DFT results

Si, zinc substitutional paired with interstitial carbon, charge -1, spin 1/2, about C2v symmetry, nucleus: Si with 4 Si at 2.34 to 2.36 Å, 5.2 Å from the atom with the most spin, mean of 4 alike by HSE06 hybrid DFT (remark: a lower, rearranged state exists; the isotropic part lacks core polarization) → isotropic HFCC of ²⁹Si -15.9 MHz, ²⁹Si anisotropic HFCC A_aniso (A∥ = A_iso + 2A_aniso) -1.37 MHz
4H-SiC, nitrogen substitutional on carbon paired with interstitial fluorine, 4H polytype, charge +1, spin 1/2, on the quasi-cubic site of C, about Cs symmetry, nucleus: Si with 1 N at 1.79 Å and 3 C at 1.86 to 1.88 Å, 1.79 Å from the atom with the most spin, mean of 2 alike by HSE06 hybrid DFT (remark: this charge is never the stable one; the isotropic part lacks core polarization) → isotropic HFCC of ²⁹Si 11.7 MHz, ²⁹Si anisotropic HFCC A_aniso (A∥ = A_iso + 2A_aniso) -0.96 MHz
α-quartz SiO2 in #154, phosphorus substitutional on silicon paired with a silicon-site vacancy, charge 0, spin 1/2, about C1 symmetry, nucleus: Si with 4 O at 1.60 to 1.61 Å, 4.16 Å from the atom with the most spin by DD-PBE0 on HSE06 geometries (remark: the isotropic part lacks core polarization) → isotropic HFCC of ²⁹Si -0.46 MHz, ²⁹Si anisotropic HFCC A_aniso (A∥ = A_iso + 2A_aniso) -0.24 MHz
beta-Si3N4, interstitial carbon, charge -1, spin 1/2, about Cs symmetry, nucleus: Si with 5 N at 1.76 to 1.94 Å, 1.9 Å from the atom with the most spin by PBEsol on HSE06 geometries (remark: the isotropic part lacks core polarization) → isotropic HFCC of ²⁹Si 23.2 MHz, ²⁹Si anisotropic HFCC A_aniso (A∥ = A_iso + 2A_aniso) 0.27 MHz
zinc blende Si0.5Ge0.5 in #216, copper substitutional on silicon, an ordered alloy, charge 0, spin 1/2, about Cs symmetry, nucleus: Si with 4 Ge at 2.40 to 2.41 Å, 5.99 Å from the atom with the most spin by DD-PBE0 on HSE06 geometries (remark: not the lowest state that a search found; not HSE06's ground state; probably depends on the cell's size; a mean over unlike nuclei or directions; sensitive to the k-mesh; rough, as it's sensitive to the k-mesh; the isotropic part lacks core polarization) → isotropic HFCC of ²⁹Si -19.3 MHz, ²⁹Si anisotropic HFCC A_aniso (A∥ = A_iso + 2A_aniso) -5.28 MHz